O-loss channel forming TeF3⁻ in DEA to gaseous TeOF3; CCSD(T)//ωB97X-D3(BJ) (remark: not checked against measurements); thermochemical onset at 0 K: -0.02 eV